amorphous InGaZnO4 (cooled at 270 K/ps), O atom (bonded to 1 In, 2 Ga and 1 Zn; 3.86 Å from the defect) at interstitial H (charge -1; as H on metal; nearest metals Zn at 1.7 Å, In at 1.9 Å, Ga at 2.9 Å, In at 3.1 Å and Ga at 3.5 Å)
functional: HSE06 on r2SCAN geometries
remark: such values missed their lab check; a learned potential made the glass; usually not the lowest form at this charge; includes a lasting rearrangement of the glass
¹⁷O QCC (C_Q): 2.90 MHz

amorphous SiO2 with 2.1 OSiMe3 and 2.1 OH per nm², band of the umbrella of CH3 bonded to Si (9 modes per cell), 1.5 nm² cell
functional: rev-vdW-DF2
remark: not checked against measurements; one small patch, and a learned potential made the glass
I_IR per cell (E ⊥ surface): 49 km/mol